First-principles data

## Ta2O5 [No. 65], -1% uniaxial deformation along [010]
PBE results
strain-induced change in total energy: 1.238 meV atom⁻¹
σ_uniaxial (tensile > 0): -2.634 GPa

## rutile TiO2 [No. 136], -1.5% biaxial strain parallel to (001)
PBE results
strain-induced change in total energy: 5.550 meV atom⁻¹
average in-plane stress (tensile positive): -5.331 GPa